First-principles data

HSE06 on r2SCAN+rVV10 geometries gives ZrO$_2$ with the monoclinic P21/c structure and 12.5% cationic substitution by Ce (epitaxially strained to the (001) plane of the polar phase at -2% biaxial strain, in its own lowest-energy orientation, single Zr$_{28}$Ce$_4$O$_{64}$ SQS) (remark: not checked against measurements; the monoclinic phase is strongly distorted) a film energy relative to the polar orthorhombic phase (Pca2_1) film of -30.4 meV per formula unit.